Calculated properties

* orthorhombic cesium tin triiodide (Pmmm): DFT-r2SCAN magnetic moment per atom 0.00 μB per atom
* orthorhombic CaPb₂F₆ (Immm): DFT-r2SCAN magnetic moment per atom 0.00 μB per atom
* hexagonal Na₂LiP (P6₃/mmc): DFT-r2SCAN magnetic moment per atom 0.00 μB per atom
* monoclinic KYSiS₄ (P2₁): DFT-r2SCAN magnetic moment per atom 0.00 μB per atom
* rhombohedral Ac₂PI (R-3m): DFT (LDA) magnetic moment per atom 0.00 μB per atom
* monoclinic Ba₂GaGeN (P2₁/m): DFT-HSE06 magnetic moment per atom 0.00 μB per atom
* cubic cesium monoxide (Fm-3m): DFT-r2SCAN magnetic moment per atom 0.00 μB per atom
* orthorhombic VMo₁₁ (Immm): DFT-r2SCAN magnetic moment per atom 0.00 μB per atom
* rhombohedral yttrium(III) iodide (R-3): r2SCAN+D4 magnetic moment per atom 0.00 μB per atom
* tetragonal Rb₂HfI₄Br₂ (I4/mmm): DFT-r2SCAN magnetic moment per atom 0.00 μB per atom
* cubic Mg₃CAs (Pm-3m): DFT-PBE magnetic moment per atom 0.00 μB per atom
* rhombohedral bismuth trichloride (R-3c): r2SCAN+D4 magnetic moment per atom 0.00 μB per atom
* hexagonal LaRh₆Ge₄ (P-6m2): DFT-r2SCAN magnetic moment per atom 0.00 μB per atom
* tetragonal Sc₂HgH₂ (I4/mmm): DFT-PBEsol magnetic moment per atom 0.00 μB per atom
* trigonal lutetium monohydride (P-3m1): DFT-r2SCAN magnetic moment per atom 0.00 μB per atom
* TaSbS2 (P-6m2): DFT-r2SCAN magnetic moment per atom 0.00 μB per atom
* Fe3AlC (R-3m): DFT-r2SCAN magnetic moment per atom 0.00 μB per atom
* orthorhombic yttrium sesquiselenide (Pnma): r2SCAN+rVV10 magnetic moment per atom 0.00 μB per atom
* chalcopyrite CaGeN₂: DFT-PBEsol magnetic moment per atom 0.00 μB per atom
* spinel MgSc2Se4 (Fd-3m): DFT-r2SCAN magnetic moment per atom 0.00 μB per atom
* HfZnAl2 (P42/mmc): DFT-r2SCAN magnetic moment per atom 0.00 μB per atom
* orthorhombic CsP₅ (Imm2): DFT-r2SCAN magnetic moment per atom 0.00 μB per atom
* tetragonal LiCaBiTe (P4/nmm): r2SCAN+rVV10 magnetic moment per atom 0.00 μB per atom
* tetragonal KCuS (P4/nmm): r2SCAN+rVV10 magnetic moment per atom 0.00 μB per atom
* orthorhombic Ba₃Sr₂CaO₆ (Pmm2): DFT-r2SCAN magnetic moment per atom 0.00 μB per atom
* YSeS (Immm): r2SCAN+rVV10 magnetic moment per atom 0.00 μB per atom
* rhombohedral PbHgSnTe₃ (R3m): r2SCAN+rVV10 magnetic moment per atom 0.00 μB per atom
* Tl2MoO4 (Fddd): DFT-r2SCAN magnetic moment per atom 0.00 μB per atom
* monoclinic CuZrTaS₅ (P2₁/m): r2SCAN+rVV10 magnetic moment per atom 0.00 μB per atom
* monoclinic Li₃(N₃)Br₂ (C2): DFT-r2SCAN magnetic moment per atom 0.00 μB per atom
* tetragonal Cs₂PdCl₄F (I4/mmm): DFT-r2SCAN magnetic moment per atom 0.00 μB per atom
* Sc2TcIn (Fm-3m): DFT-r2SCAN magnetic moment per atom 0.00 μB per atom